Calculated properties

B1 lead monosulfide, +1% uniaxial strain along [110], other dimensions held
functional: DFT-r2SCAN
strain energy per atom: 0.801 meV atom⁻¹
uniaxial stress (+ tensile, − compressive): 0.957 GPa

KRhSe$_{2}$ in R3m, +3% biaxial strain in the (0001) plane, other dimensions held
functional: PET-OMAD-S (machine-learned potential)
strain energy per atom: 17.75 meV atom⁻¹
mean in-plane stress σ$_{∥}$ (positive = tensile): 4.031 GPa

SrZn$_{2}$F$_{6}$ in C2/m, +2.4% biaxial strain in the (001) plane
functional: DFT-PBEsol
strain energy per atom: 4.325 meV atom⁻¹
mean in-plane stress σ$_{∥}$ (positive = tensile): 1.919 GPa

AlInGa2N2As2 in Pm, +4.5% biaxial strain in the (001) plane, other dimensions held
functional: PET-OMat-S (machine-learned potential)
strain energy per atom: 44.96 meV atom⁻¹
mean in-plane stress σ$_{∥}$ (positive = tensile): 8.143 GPa